Simulation summary

RPBE//rev-vdW-DF2 run on the reaction SiH4* → SiH3* + H* on Mo(110) precovered with 8.0 O per nm², 1.12 nm² cell (remark: the layer rearranges into a higher form than its reference, and a lower one may exist; the top lies below the separated reactants or products) finished: E_a,app (from the gas-phase reactant) = -1.20 eV
r²SCAN+rVV10//rev-vdW-DF2 run on the reaction Si2H6* → SiH3SiH2* + H* on Rh(111) precovered with 6.0 Cl per nm², 1.01 nm² cell (remark: the same calculation in rev-vdW-DF2 missed its lab check on clean surfaces' barriers; the saddle has no imaginary mode on a rigid slab; the saddle is mainly another motion than the bond's breaking; the slab's lower magnetic state isn't used) finished: E_a,app (from the gas-phase reactant) = -0.36 eV
RPBE//rev-vdW-DF2 run on reaction Ru(chd)(CO)3* → Ru(CO)3* + chd* on Ru(0001) precovered with 7.5 NH per nm², 1.59 nm² cell, chd: 1,3-cyclohexadiene (remark: only an estimate, as no saddle converged) finished: E_a,app (from the gas-phase reactant) = 1.12 eV